Task: estimate the r2SCAN-D4//ωB97X-D3(BJ) result for the reactant complex (RC) of the oxidative addition RhCl(CO)2(g) + NH3(g) → RhH(NH2)Cl(CO)2(g) (2S+1 = 1) (remark: not checked against measurements).
Answer: relative enthalpy at 298 K (vs. separated reactants) -153.9 kJ mol⁻¹

Task: estimate the PBE0-D3(BJ)//ωB97X-D3(BJ) result for the product complex of the gas-phase protolysis Pt(MeCp)(CH3)3 + HCl → Pt(CH3)3Cl + MeCpH (singlet; MeCpH: 1-methylcyclopentadiene) (remark: not checked against measurements).
Answer: relative enthalpy at 298 K (vs. separated reactants) -31.6 kJ mol⁻¹

Task: estimate the PW6B95-D3(BJ)//ωB97X-D3(BJ) result for the reactant complex of the gas-phase ligand exchange Nb(N(CH3)2)5 + AlH3 → NbH(N(CH3)2)4 + AlH2(N(CH3)2) (singlet) (remark: not checked against measurements).
Answer: relative enthalpy at 298 K (vs. separated reactants) -118.5 kJ mol⁻¹

Q: What does r2SCAN-D4//ωB97X-D3(BJ) give for the complex of MoH(O)Cl2 with Al(CH3)2Cl formed when MoOCl3 and AlH(CH3)2 exchange ligands in the gas phase (doublet spin state) (remark: not checked against measurements)?
A: The relative enthalpy at 298 K (vs. separated reactants) is -183.4 kJ mol⁻¹.

Task: estimate the r2SCAN-D4//ωB97X-D3(BJ) result for the encounter complex in the gas-phase protolytic reaction of SiBr4 with N2H4 yielding SiBr3NHNH2 and HBr (2S+1 = 1) (remark: not checked against measurements).
Answer: relative enthalpy at 298 K (vs. separated reactants) -32.6 kJ mol⁻¹

Q: What does r2SCAN-D4//ωB97X-D3(BJ) give for the reactant complex of the gas-phase reaction Hf(CH3O)(MeCp)2(CH3) + Si(OH)(NH2)3 → Hf(OSi(NH2)3)(CH3O)(MeCp)(CH3) + MeCpH (singlet; second reactant: a molecular model of a silanol on nitride; surface modeled: silicon nitride; MeCpH: 1-methylcyclopentadiene) (remark: not checked against measurements)?
A: The relative enthalpy at 298 K (vs. separated reactants) is -35.7 kJ mol⁻¹.

Q: What does PBE0-D3(BJ)//ωB97X-D3(BJ) give for the reactant complex (RC) of the oxidative addition CuCl(g) + H2O(g) → CuH(OH)Cl(g) (2S+1 = 1) (remark: not checked against measurements)?
A: The relative enthalpy at 298 K (vs. separated reactants) is -106.4 kJ mol⁻¹.

Task: estimate the r2SCAN-D4//ωB97X-D3(BJ) result for an intermediate of the gas-phase ligand exchange BCl3 + AlH(CH3)2 → BHCl2 + Al(CH3)2Cl (singlet, with both the old and the new bonds) (remark: not checked against measurements).
Answer: relative enthalpy at 298 K (vs. separated reactants) -119.2 kJ mol⁻¹